Simulation summary

Q: What does LDA give for Pca2₁ ZrO$_2$ with Lu on 12.5% and Nb on 12.5% of the cation sites (zero stress, single Zr$_{24}$Lu$_4$Nb$_4$O$_{64}$ SQS, homogeneous polarization switching via the tetragonal phase) (remark: the same calculation in r2SCAN+rVV10 missed its lab check; real films switch at far lower fields)?
A: The intrinsic E$_c$ from the steepest slope of the path (forward) is 9.5 MV/cm and the theoretical intrinsic coercivity from the steepest slope of the polarization-reversal path, backward is 10.1 MV/cm.

Q: What does ωB97M-V without VV10//ωB97X-D3(BJ) give for gaseous SbBr3 (name: antimony tribromide)?
A: The permanent electric dipole moment is 2.11 D.

Task: estimate the LAK on r2SCAN geometries result for an In atom (bonded to 5 O; to 6 O without the defect; 2.97 Å from the defect) at interstitial H (charge -1; as H on metal; nearest metals Ga at 1.5 Å, In at 3.0 Å, In at 3.0 Å, Ga at 3.1 Å and Ga at 3.2 Å) in amorphous indium-gallium oxide (1:2 In:Ga) (remark: such values missed their lab check, which had only other elements; a learned potential made the glass; usually not the lowest form at this charge).
Answer: C_Q (e²qQ/h) of ¹¹⁵In -304 MHz

Q: What does r2SCAN on r2SCAN+rVV10 geometries give for the reaction Si-O + HF → Si-F + H-O of one molecule with one Si-O bond in porous organosilicate glass (SiCOH) with a CH3:Si ratio of 2:3 (Si$_{27}$C$_{18}$O$_{45}$H$_{54}$ model) (attack at the Si of one SiO3C1 unit, 1.63 Å bond taken as typical, leaving O shared by 2 Si with a bridging angle of 133°) (remark: barely checked against measurements; the glass is a bond-switching model; probably about 0.2 eV too low, to judge by coupled cluster on molecules)?
A: The ΔE‡ (relative to the separated gas molecule and glass) is 1.00 eV and the activation energy relative to the molecule's lowest-energy state next to the bond is 1.36 eV.

Q: What does transition-state theory on HSE06-D3(BJ)//r2SCAN+rVV10 give for bis(ethylcyclopentadienyl)ruthenium adsorbed on (0001) surface of β-Si$_3$N$_4$ with 6.0 OH and 6.0 NH groups per square nanometre (supercell area of 1.50 nm²) (remark: not checked against measurements; the slab has a lower form)?
A: The Arrhenius activation energy E$_a$,des for desorption of the intact molecule, T = 250 °C is 0.83 eV, the log10 of the rate constant for non-dissociative desorption in s⁻¹ at 150 °C is 7.9, the log10 of the rate constant for non-dissociative desorption in s⁻¹ at 250 °C is 9.8, the log10 of the rate constant for non-dissociative desorption in s⁻¹ at 350 °C is 11.1 and the log10 of the rate constant for non-dissociative desorption in s⁻¹ at 450 °C is 12.0.

Q: What does r2SCAN+rVV10 give for a surface Ta atom (bonded to 5 N, and to F of the adsorbate; 0.7 Å below the adsorbate-free surface's top heavy atom; one of 3 alike) beside reacted MoF6 (split into F5Mo (on N and Ta) and F (on Ta)) on bare, distorted (100) surface of cubic TaN (0.65 nm⁻² coverage) (remark: the thin slab distorts; the surface is metastable, as it has a lower form; other products may be lower)?
A: The smallest bonded Ta–N distance is 2.21 Å, the Ta-N bond length (max) is 2.29 Å and the surface–adsorbate Ta–F bond length is 1.97 Å.

Task: estimate the ωB97M-V//ωB97X-D3(BJ) result for the gas-phase dissociation BBr3(OMe2)⁻ (in loosely held pieces) → BBr2(OMe2)⁻ (as loosely held pieces) + Br (remark: not checked against measurements).
Answer: dissociation energy at 0 K 4.90 eV

Q: What does PBEsol give for AlSb?
A: The interatomic separation r(Al-Sb) for the 4 Sb atoms closest to Al is 2.67 Å and the stretching force constant between aluminum and each of its 4 nearest antimony atoms is 5.0 eV/Å².

Q: What does rev-vdW-DF2 on r2SCAN+rVV10 geometries give for the reaction Mg-O + H2O → Mg-OH + H-O of one molecule with one Mg-O bond in CaMgSi$_2$O$_6$ in the amorphous state (at one 1.97 Å bond picked as typical, with the attacked Mg bonded to 6 O, and the leaving O to 1 Si, 1 Mg and 1 Ca at angles of 101° and 129° to the bond) (remark: barely checked against measurements; a learned potential made the glass; other bonds change too; probably about 0.2 eV too low, to judge by coupled cluster on molecules; the search is unsure in glasses with a metal; the attacked bond doesn't fully break)?
A: The ΔE‡ (relative to the separated gas molecule and glass) is 0.41 eV.

Task: estimate the scalar-relativistic LDA result for the Rb–Nb pair (neutral atoms, isolated) (lowest state identified, spin-unrestricted SCF) (remark: unlike r2SCAN's).
Answer: number of excess majority-spin electrons at a distance of 2.2 Å 4

Task: estimate the rev-vdW-DF2 result for the reaction of adsorbed Cp with adsorbed atomic O to form adsorbed cyclo[CCHCHCHCH] and adsorbed OH on Ir(111) (remark: not checked against measurements).
Answer: reaction energy at infinite separation of the adsorbed species 0.86 eV

Q: What does scalar-relativistic r2SCAN give for the Br–Au pair (neutral atoms, isolated) (lowest electronic state found, classical scattering, repulsive part of the potential, Br projectile on a stationary Au target, lab-frame energy) (remark: not checked against measurements)?
A: The stopping cross section due to elastic nuclear collisions at 141 eV is 284 eV Å², the stopping cross section due to elastic nuclear collisions at 422 eV is 562 eV Å², the stopping cross section due to elastic nuclear collisions at 1406 eV is 1080 eV Å² and the stopping cross section due to elastic nuclear collisions at 4217 eV is 1780 eV Å².

Task: estimate the transition-state theory on optB88-vdW//r2SCAN+rVV10 result for the reaction [C4H7O]* + HfCl4 → Cl* + [C4H7O]HfCl3* at a full inhibitor layer of butanal (bound by butanal → C4H7O* + ½ H2; 6.1 per nm²) on clean Co(0001) (lateral cell area 1.47 nm², under 10 Pa of gas) (remark: not checked against measurements; a higher saddle may lie on the way; from a constrained structure, not a true saddle; the product can fall back, so it assumes a further step that takes 1 s; the top may be a constrained point on the way into the layer; with estimated vibrations).
Answer: log10(r$_{net}$ / s⁻¹) per site at 150 °C, competing reactions neglected -36.0, log10(r$_{net}$ / s⁻¹) per site at 250 °C, competing reactions neglected -31.8 and log10(r$_{net}$ / s⁻¹) per site at 350 °C, competing reactions neglected -28.8

Q: What does a collision-limit estimate on r2SCAN-D4//PBE0-D3(BJ) give for the gas-phase reaction In(iPrCp) → In + iPrCp (remark: not checked against measurements; spin-orbit coupling is treated only roughly)?
A: The log10 of the upper-bound first-order rate constant (s⁻¹) in the high-pressure limit at 200 °C is -15.2, the log10 of the upper-bound first-order rate constant (s⁻¹) in the high-pressure limit at 300 °C is -9.6 and the log10 of the upper-bound first-order rate constant (s⁻¹) in the high-pressure limit at 400 °C is -5.7.

Q: What does scalar-relativistic r2SCAN give for the B–As pair (neutral atoms, isolated) (lowest electronic state found, interaction energy divided by the bare nuclear Coulomb repulsion) (remark: not checked against measurements)?
A: The screening function χ at an internuclear separation of 1.4 Å is 0.000553, the screening function χ at an internuclear separation of 1.5 Å is -0.000625 and the screening function χ at an internuclear separation of 1.6 Å is -0.00151.

Q: What does LAK on r2SCAN geometries give for an O atom (of a hydroxyl; neighbours Ga at 1.86 Å (which has 4 O), Zn at 1.91 Å (4 O); H at 1.005 Å; 1.0 Å from the defect) at interstitial H (charge +1; as a hydroxyl; nearest metals Zn at 2.4 Å, Ga at 2.5 Å, Zn at 2.6 Å, Zn at 2.8 Å and Zn at 2.9 Å) in amorphous indium gallium zinc oxide with an atomic ratio of In:Ga:Zn = 1:3:6 (remark: such values missed their lab check; a learned potential made the glass)?
A: The oxygen-17 quadrupolar coupling C_Q is 5.70 MHz and the asymmetry parameter of the nuclear quadrupole interaction is 0.82.

Q: What does PBEsol give for rock salt AlN with Yb on 33.3% of the cation sites (stress-free, one quasi-random Al32Yb16N48 cell) (remark: not checked against measurements)?
A: The lattice parameter a is 4.355 Å.

Q: What does r2SCAN molecular dynamics give for one impact of a neutral 25 eV Ar atom on non-crystalline SiO$_2$ having 1.4 free OH groups per nm² of surface (projectile launched perpendicular to the surface, aimed to miss oxygen 0.6 Å deep by 0.34 Å and silicon 1.2 Å deep by 1.46 Å, 0 K substrate, depths taken from the highest host atom, negative above it) (remark: the total energy wasn't well conserved; one trajectory, not a mean; a learned potential made the glass)?
A: The slab KE at t = 1.2 fs is 0.00 eV, the slab KE at t = 7.1 fs is 0.00 eV, the slab KE at t = 13.1 fs is 0.09 eV, the slab KE at t = 19.8 fs is 3.45 eV, the slab KE at t = 21.3 fs is 5.62 eV and the slab KE at t = 32 fs is 11.48 eV.

Q: What does PBEsol ΔSCF on r2SCAN+rVV10 geometries give for a surface Ti atom (bonded to 5 N and H, and to C of the adsorbate; 0.1 Å below the adsorbate-free surface's top heavy atom) beside intact adsorbed GaEt3 on clean (100)-oriented TiN surface (0.86 nm⁻² coverage) (remark: its lab check passed, but had no case like this; its calibration, in a metal, may not carry over)?
A: The Ti 2p3/2 core-level binding energy (CLBE, Fermi-level reference, aligned to one measured peak) is 454.82 eV.

Task: estimate the r2SCAN+rVV10 result for Pca2₁ HfO$_2$ with Lu on 12.5% and Ta on 12.5% of the cation sites (fully relaxed at zero stress, one Hf$_{24}$Lu$_4$Ta$_4$O$_{64}$ special quasirandom structure, uniform switching path that exchanges the polar and spacer layers) (remark: this method missed its lab check; another path to the same state is lower; real films switch at far lower fields).
Answer: intrinsic E$_c$ from the steepest slope of the path (forward) 14.1 MV/cm and theoretical intrinsic coercivity from the steepest slope of the polarization-reversal path, backward 13.9 MV/cm

Task: estimate the ωB97M-V//ωB97X-D3(BJ) result for the gas-phase dissociation SiMe2(CF3) → SiMe2 + CF3 (remark: not checked against measurements).
Answer: bond strength (BDE, 0 K) 2.64 eV

Q: What does B3LYP-D4/C-PCM give for the aqueous cleavage of the Sc-O bond of ScF2(H2O)-OSc(OH)2(H2O) (a cluster model of Sc2O3) by HF (3 further explicit waters, etchant at 1 mol/L, a path on which the metal first binds the new group) (remark: this method missed its lab check; rough, as its top isn't a saddle; the metal has fewer neighbors than in many solids, so may react far more easily than its film; the metal may hold too few waters; ωB97M-V's barriers on metals are below measured ones; forms with a further bridge, which can be much lower, were left out)?
A: The Gibbs free energy increase at 25 °C between the two points that define the ωB97M-V barrier is 37.4 kJ mol⁻¹.

Task: estimate the a collision-limit estimate on PBE0-D3(BJ) result for the gas-phase reaction MoCl5(NiPr2) → MoCl5 + NiPr2 (remark: not checked against measurements).
Answer: log10 of the upper-bound first-order rate constant (s⁻¹) in the high-pressure limit at 200 °C 9.4, log10 of the upper-bound first-order rate constant (s⁻¹) in the high-pressure limit at 300 °C 11.3 and log10 of the upper-bound first-order rate constant (s⁻¹) in the high-pressure limit at 400 °C 12.6

Task: estimate the CCSD(T)//PBE0-D3(BJ) result for the gas-phase reaction TaCl4(OtBu) → TaCl3(OtBu) + Cl.
Answer: bond dissociation enthalpy, ΔH_298 377.6 kJ mol⁻¹

Task: estimate the DLPNO-CCSD(T)/CBS//B3LYP-D4 plus ωB97M-V/SMD solvation result for the Si(NHSiH$_3$)$_2$(NH$_2$)-NH$_2$ + HF reaction in water (Si–N bond breaking, silicon nitride cluster model) (3 extra explicit H2O, [etchant] = 1 M, associative pathway) (remark: this method missed its lab check; ωB97M-V's Si-N barriers are far below those from measured etch rates).
Answer: effective activation Gibbs energy at 25 °C (maximum rise above the lowest preceding minimum, reactants included) 20.9 kJ mol⁻¹ and per-bond log10 TST rate (rate in s⁻¹) for 1 M etchant at T = 25 °C 9.1

Q: What does LDA on r2SCAN+rVV10 geometries give for a shorted capacitor of wurtzite GaN (0001) between B-ended ZrB2(0001) electrodes (8 cation planes thick, AlB2-type ZrB2 strained to fit the film, abrupt single-domain model) (remark: the same calculation in HSE06 missed its lab check; sensitive to the k-mesh; a band edge is near the Fermi level in r2SCAN+rVV10, so carriers may spill into the film; in GaN, electron barriers came out too high and hole barriers too low)?
A: The electron SBH at the interface on the tail side of the polarization vector is -0.01 eV, the electron SBH at the interface on the head side of the polarization vector is 1.21 eV, the p-type Schottky barrier with polarisation pointing away from the interface is 1.95 eV and the hole barrier Φ$_h$ at the interface with positive bound polarization charge is 0.73 eV.

Q: What does r2SCAN give for the (110) antiphase boundary in SiC (F$\bar{4}$3m) (hole-doped to 2×10²⁰ free carriers/cm³, after lateral sliding from ideal registry)?
A: The normal displacement across the fault (positive for expansion) is 0.082 Å.

Q: What does r2SCAN give for the (Pt$_{\mathrm{Si}}$ + H$_{\mathrm{i}}$) complex in Si (charge +1, Cs symmetry, local vibrational mode: the 2nd highest of 2, mainly a stretch of Si-H) (remark: the structure may be metastable in r2SCAN; may depend on the cell's size and k-points)?
A: The kinetic energy distribution (KED) fraction for the H atom in the defect is 0.95, the kinetic energy distribution (KED) fraction for one silicon atom 1.77 Å from the defect's hydrogen is 0.04 and the angle between ⟨111⟩ and the displacement of the defect H atom is 26 deg.

Task: estimate the r2SCAN+rVV10 result for vacancy-compensated Zn-doped Pca2₁ ZrO$_2$, Zn on 3.12% of cation sites and vacancies on 1.56% of O sites ((111) growth plane, +2% biaxial strain, disorder represented by a single quasi-random Zr$_{31}$ZnO$_{63}$ supercell).
Answer: V/N$_{cation}$ 34.70 Å3, average anion off-centering along the polar direction, relative to the fluorite sites 0.243 Å and average in-plane stress (positive = tensile, negative = compressive) 6.2 GPa

Q: What does r2SCAN+rVV10//rev-vdW-DF2 give for CN-covered Si/Ti-terminated Ti$_5$Si$_3$(0001) (A = 1.44 nm²) (remark: not checked against measurements; the surface itself rearranges; at best metastable in rev-vdW-DF2; run without spin, with rev-vdW-DF2's change with spin added)?
A: The adlayer formation energy per adsorbate at 6.9 nm⁻², from CH$_4$(g), NH$_3$(g) and H$_2$(g) is 1.98 eV and the adlayer formation energy per adsorbate at 8.3 nm⁻², from CH$_4$(g), NH$_3$(g) and H$_2$(g) is 2.14 eV.

Task: estimate the RPBE result for oxygen at the coincidence-lattice interface of ruthenium (0001) with the titanium-terminated (111) face of TiN (1.01 nm² of interface per solute atom, surface cell ratio 16:13, relative rotation 13.9°, residual TiN strain 0.3% / 0.3%) (remark: the same calculation in r2SCAN missed its lab check; an idealized interface, with no sites tried inside the TiN; the conductor would break within itself first).
Answer: ΔW$_{sep}$ per solute atom (Rice-Wang), solute on the Ru fracture surface, negative for embrittlement -0.83 eV

Q: What does r2SCAN give for Al in place of Ti at the (113) twin boundary in C54-phase TiSi$_2$ (1.4 solute atoms per nm², axes named a < b < c) (remark: not checked against measurements)?
A: The segregation energy relative to the equivalent site in bulk TiSi$_2$ (negative if bound), most stable site is -1.39 eV.